DFT results

Compound & Symmetry & Case & Functional & Remark & Result \\
\hline
diamond cubic Si & Fd-3m & Au on Si's site next to interstitial H, in its lowest form at each charge & DD-r2SCAN & - & relaxation volume in charge state +1 with the Fermi level at the valence band maximum 6.5 Å³; relaxation volume of the defect with charge +1, electron chemical potential at the CBM 3.7 Å³; (dE_f/dε_∥)_min over orientations, (001) biaxial strain, tension positive, q = +1, E_F = E_VBM -182 meV/%; (dE_f/dε_∥)_max over orientations, (001) biaxial strain, tension positive, q = +1, E_F = E_VBM 15 meV/%; dE_f/dε for uniaxial stress ∥ [110] (ε > 0 in tension, q = +1, E_F = E_VBM, min. over orientations) -125 meV/%; formation energy change per unit tensile strain under [110] uniaxial stress, highest value over orientations, q = +1, E_F at the valence band maximum 20 meV/% \\
cuprite (Cu2O) & - & Cl_O–V_Cu complex, most stable geometry for each charge state & DD-r2SCAN & not checked against measurements & relaxation volume in charge state -1 with the Fermi level at the valence band maximum -6.5 Å³; relaxation volume of the defect with charge -1, electron chemical potential at the CBM -9.8 Å³ \\